When the point defect Sc_Zr (site 1 of 3) in HfZr5N6 (space group P-6m2) (1 in 20) is calculated with DFT (r2SCAN) (remark: doubtful), the substitution energy is -0.17 eV.
We ran PET-OMat-S (machine-learned potential) on the (110) surface of Ti5Mn4Cu (space group P4/mmm) (6.3 Å film) and found that its surface energy is 2.14 J/m2.
We ran rev-vdW-DF2 on Sb4ScBi3Se6Te6 (space group Pm) and found that its hole mass (harmonic mean over directions) is 0.238 m_e and its energy of mixing from Sb2Sc2Se3Te3 and Sb2Bi2Se3Te3 in the R3m structure is 9.699 meV/atom.
When Ca2PtPd3Al4 (space group P-4m2) is calculated with DFT (r2SCAN), the lattice constant a is 4.349 Å and the lattice constant c is 9.971 Å.
When the neutral point defect Zn_Y in Y2CoZn (space group Fm-3m) (32-atom cell) is calculated with DFT-LDA, the density of states within about 0.4 eV of the Fermi level is 0.812 states/eV per atom, the net spin moment of the cell is 0.013 μB and the largest spin moment on one atom is 0.003 μB.
When the (101) surface of CaY2Au3 (space group P4/mmm) (10.1 Å film) is calculated with optB88-vdW, the work function is 3.62 eV.
When the neutral point defect N_i in MoMnIr2 (space group P4/mmm) (32-atom cell, from the pure elements) is calculated with DFT (PBEsol), the formation energy is 0.10 eV.
When the (100) surface of Pd4Au3Sn (space group I4/mmm) (8.4 Å film) is calculated with r²SCAN+D3(BJ) (remark: doubtful), the density of states within about 0.2 eV of the Fermi level is 0.353 states/eV per atom.
We ran DFT (r2SCAN) on Rh4Cu (space group R-3m) and found that its lattice constant a is 2.677 Å, its lattice constant c is 32.31 Å, its density is 11.80 g/cm³, its mean distance to the nearest neighbour is 2.639 Å and its shortest distance between two atoms is 2.613 Å.
When the point defect Zr_La (20-fold site) in La3Pt8Ni (space group R-3m) (1 in 12) is calculated with PET-OMAD-S (machine-learned potential), the substitution energy is 1.50 eV.
When the (100) surface of SrPd2GaSi (space group P4/nmm) (8.6 Å film) is calculated with DFT (r2SCAN), the surface energy is 1.00 J/m2.
When the neutral point defect V_Cl in a sheet of CoCl3 (32-atom cell) is calculated with DFT (PBEsol) (remark: doubtful), the ionization energy is 6.04 eV.
When Rb2MgZn2Se4 (space group C2/m) is calculated with B3LYP, the computed widest gap near the Fermi level is 3.053 eV and the computed gap between filled and empty levels is 3.053 eV.
We ran hybrid DFT (HSE06) on VMoIr6 (space group P-6m2) and found that its formation energy is -0.50 eV/atom.
We ran WC on the (10-11) surface of CaBe2P2 (space group P-3m1) (8.7 Å film) (remark: doubtful: it includes the strain energy of another functional's geometry) and found that its surface energy is 0.67 J/m2.
When Fr3KBr4 (space group Cmmm) is calculated with LAK, the volume is 47.3 Å³/atom.